DFT results

| formula | theory | remark | intrinsic forward barrier from the minimum immediately before the transition state [eV] | reverse barrier from the local minimum just after the transition state [eV] |
|---|---|---|---|---|
| elementary step CHCNC* + * → CHC* + CN* on Ru(10-15) | non-spin-polarized r2SCAN+rVV10//rev-vdW-DF2 | the same calculation in rev-vdW-DF2 missed its lab check; these minima needn't be the lowest | 0.536 | 1.417 |